Simulation summary

compound & space group & theory & remark & energy of mixing from Co2Ni3Si10 and Co2Pd3Si10 in the Immm structure [meV/atom] \\
\hline
Co$_2$Ni$_2$PdSi$_{10}$ & Imm2, no. 44 & vdW-DF-cx & doubtful: it includes the strain energy of another functional's geometry & 8.299 \\